Calculated properties

tetragonal AlInSb2 (P-4m2, #115) (uniaxial [001] strain of +0.75%) was studied in DFT-LDA, where its energy relative to the unstrained cell equals 0.247 meV/atom and its uniaxial stress, positive in tension equals 0.350 GPa.
tetragonal Ba2ZrTiO6 (P4/mmm, #123) (uniaxial [001] strain of +0.8%) was studied in GGA-PBE, where its energy relative to the unstrained cell equals 0.617 meV/atom and its uniaxial stress, positive in tension equals 1.834 GPa.
Within GFN1-xTB (tight binding), 2H-WSe2 (-2.4% isotropic strain within the (0001) plane) is found to have an energy relative to the unstrained cell of 14.35 meV/atom and a mean in-plane stress, positive in tension of -5.294 GPa.
WMoGe2Si2 (Cm) (-3% biaxial strain in the (010) plane) was studied in SevenNet-l3i5 (machine-learned potential), where its energy relative to the unstrained cell equals 26.37 meV/atom and its mean in-plane stress, positive in tension equals -10.12 GPa.